1. NiSe2 [Pbca]: DFT-r2SCAN (remark: doubtful: it includes the strain energy of another functional's geometry) energy relative to the pyrite structure 0.670 meV/atom
2. SnTe₂ (tin ditelluride) [R-3m, No. 166]: DFT-HSE06 (remark: doubtful: it includes the strain energy of another functional's geometry) energy relative to the pyrite structure 13.43 meV/atom